compound & space group & case & method & remark & result \\
\hline
ZrNbFe2P2 & Pmn21 & - & DFT (r2SCAN) & - & average volume per atom 13.2 A^3/atom \\
AgY4 & I4/mmm, tetragonal & (101) surface plane, 3.5 Å thick & DFT (PBEsol) & - & surface energy 1.17 J/m² \\
Rb2TiF5 & P4/mmm & Br substituting for F (2-fold site), 1 in 20 & DFT (r2SCAN) & doubtful: the cells may differ in a second way, such as a distortion that only some of them made, so their differences needn't come from the stated change & energy of substitution 3.08 eV \\
InZnMg & P-6m2, hexagonal & (11-20) surface plane, 6.9 Å thick & hybrid DFT (HSE06) & doubtful & mean density of states in a window of roughly ±0.2 eV centred on E_F 0.401 states/eV per atom \\
Y5Sb3 & P63/mcm, hexagonal & As-on-Sb substitution, 1/12 substitution & PET-OMat-S (machine-learned potential) & - & energy of substitution -0.27 eV \\
Pt3Ru4 & I4/mmm, tetragonal & - & PET-MAD-S 1.6 (machine-learned potential) & without LO-TO splitting & highest Γ-point phonon frequency 255 cm⁻¹ \\
orthorhombic BeSiN2 & - & Ag-on-Si substitution, 1/8 substitution & DFT (r2SCAN) & doubtful: the cell isn't fully relaxed & energy of substitution 10.09 eV \\
Ru2LaSrGe2 & P4mm, tetragonal & neutral Ru vacancy defect, supercell of 24 atoms & DFT (r2SCAN) & - & mean outward relaxation of the nearest neighbours around the defect -0.078 Å; maximum atomic displacement in the host lattice 0.146 Å \\
1T-TiS2 & - & C-on-S substitution, 1/18 substitution & r2SCAN+rVV10 & - & a-axis lattice constant 3.398 Å; lattice parameter c 5.628 Å; ⟨d⟩ from the doped site to its 3 NNs 1.969 Å; per-atom volume change ΔV/V_0 -2.658 % \\
PbMgSSe & P-6m2, hexagonal & - & hybrid DFT (HSE06) & - & average volume per atom 23.5 A^3/atom \\
Ga2Au2Y & Cmme, orthorhombic & Zn-on-Ga substitution (4-fold site), 1/12 substitution & DFT (r2SCAN) & - & energy of substitution 0.13 eV \\
Y2GaGe2 & C2/m & - & HSEsol & - & average volume per atom 20.8 A^3/atom \\
GaCoMo & I4mm, tetragonal & neutral Co vacancy defect, vs. pure elements, 27 atoms/cell & hybrid DFT (HSE06) & doubtful: it includes the strain energy of another functional's geometry & E_form 0.78 eV \\
ZrNa2Cl6 & R-3, rhombohedral & 2D sheet, layer count 1 & HSEsol & - & E_vac − E_VBM 9.16 eV \\
Mn7LaO12 & Im-3, cubic & neutral O vacancy defect, supercell of 40 atoms & r2SCAN+rVV10 & - & mean density of states in a window of roughly ±0.4 eV centred on E_F 0.180 states/eV per atom; spin polarization near E_F 81.77 %; total magnetic moment per cell 56 Bohr magnetons; maximum atom-resolved spin moment 3.940 Bohr magnetons \\
Al3RhRu2 & P-3m1, trigonal & (10-10) surface plane, 10.9 Å thick & mBEEF & doubtful: it includes the strain energy of another functional's geometry & surface energy 2.87 J/m² \\